First-principles data

Q: What does HSE06 + spin-orbit coupling give for p-type conduction in triclinic BaAg<sub>2</sub>SnSe<sub>3</sub>S in P1?
A: The maximum power factor divided by relaxation time at 300 K is 2.7 ×10¹⁰ W/(m K² s), the maximum power factor divided by relaxation time at 600 K is 7.5 ×10¹⁰ W/(m K² s) and the maximum power factor divided by relaxation time at 900 K is 13 ×10¹⁰ W/(m K² s).

Task: estimate the r2SCAN + spin-orbit coupling result for n-type conduction in orthorhombic BiCuSF<sub>2</sub> in Cmcm.
Answer: maximum power factor divided by relaxation time at 300 K 3.8 ×10¹⁰ W/(m K² s), maximum power factor divided by relaxation time at 600 K 15 ×10¹⁰ W/(m K² s) and maximum power factor divided by relaxation time at 900 K 29 ×10¹⁰ W/(m K² s)

Q: What does r2SCAN + spin-orbit coupling give for holes in Hf2Ru3Sb2 in R3m (remark: The undoped crystal's own electrons and holes change the coefficient by 10 μV/K or more up to 10¹⁸ per cm³ at 600 K and up to 10¹⁹ at 900 K, and the second set's often at heavier doping and lower temperature too. Those values hang on the gap, and on giving electrons and holes the same relaxation time. HSE06 gives these bands a gap of 1.05 eV)?
A: The maximum power factor divided by relaxation time at 300 K is 7.8 ×10¹⁰ W/(m K² s), the maximum power factor divided by relaxation time at 600 K is 24 ×10¹⁰ W/(m K² s) and the maximum power factor divided by relaxation time at 900 K is 43 ×10¹⁰ W/(m K² s).

Q: What does HSE06 + spin-orbit coupling give for n-type conduction in orthorhombic Li<sub>3</sub>P<sub>7</sub> (trilithium heptaphosphide) in P2<sub>1</sub>2<sub>1</sub>2<sub>1</sub>?
A: The maximum power factor divided by relaxation time at 300 K is 15 ×10¹⁰ W/(m K² s), the maximum power factor divided by relaxation time at 600 K is 23 ×10¹⁰ W/(m K² s) and the maximum power factor divided by relaxation time at 900 K is 26 ×10¹⁰ W/(m K² s).